{"formula": "Mg2Ga2Te2S3", "sg": "P-3m1, No. 164", "xc": "r²SCAN+rVV10", "bulk modulus K [GPa]": 37}
{"formula": "titanium nickel phosphide (Ti3Ni4P4)", "sg": "Immm, No. 71", "case": "spin-orbit: if heavy", "xc": "phonons alone in r²SCAN, at 300 K", "phonon-limited electrical resistivity at 300 K [μΩ·cm]": 48.22, "electronic mean free path ℓ at T = 300 K [nm]": 4.0}